{"compound": "In5GaAs2P4", "space_group": "C2", "method": "r2SCAN meta-GGA", "average nearest-neighbor distance at the 4-coordinate P site [Å]": 2.536}
{"compound": "Ga3AlAsP3", "space_group": "Pm", "method": "r2SCAN meta-GGA", "average nearest-neighbor distance at the 4-coordinate P site [Å]": 2.374}